r²SCAN on HSE06 geometries predicts that a Zn dopant on a Ti site (Zn_Ti) in rutile TiO2 (P4_2/mnm, No. 136) (charge -1, spin 1/2, about Cs symmetry, nucleus: O with 3 Ti at 1.91 to 2.04 Å, 2.77 Å from the atom with the most spin, mean of 2 alike) (remark: this charge is never the stable one) has an e²qQ/h for ¹⁷O of 1.40 MHz and a net unpaired spin inside the atomic Voronoi polyhedron of 0.024 electrons.

HSE06 predicts that F on O's site next to a vacancy of O in hexagonal La2O3 (P-3m1) (charge -3, spin 1, on the O site with 6 La at a mean 2.73 Å and the O site with 4 La at a mean 2.39 Å, about C1 symmetry, nucleus: F with 6 La at 2.64 to 2.95 Å and 1 O at 2.98 Å, part of the defect, 2.91 Å from the atom with the most spin) (remark: the ground state is unsure) has a net unpaired spin inside the atomic Voronoi polyhedron of 0.072 electrons, an integrated s spin density inside the atomic PAW sphere of 0.001 electrons and an atomic p spin population ρ_p (PAW sphere) of 0.004 electrons.

rev-vdW-DF2 predicts that NH2NH adsorbed on Mo(321) precovered with 1.8 acac per nm² (1.67 nm² cell, acac: acetylacetonate) (remark: this method missed its lab check on clean surfaces; the layer has a lower arrangement that the search missed; the clean surface's cell may differ in width) has a coverage-induced change in adsorption energy from the clean surface (positive if weaker) of 0.16 eV.

HSE06 predicts that a silicon monovacancy near the interface of Si3N4 with the (001) face of silicon (9.3 Å into the Si from interface 1, Si coordination 4) (remark: one site in one model; a nearby site is lower; a lower state of another sort isn't counted; the defect moves or rebonds away from this site; this method missed its lab check; includes rebonding) has a vertical CTL (0 → -1) referenced to the Si VBM of 0.96 eV, a Franck-Condon shift in the final state of the 0 → -1 charge transition of 0.38 eV, a vertical CTL (-1 → 0) referenced to the Si VBM of 0.42 eV, a Franck-Condon shift in the final state of the -1 → 0 charge transition of 0.16 eV and a 1D configuration coordinate offset ΔQ, charge states 0/-1 of 9.6 amu^½ Å.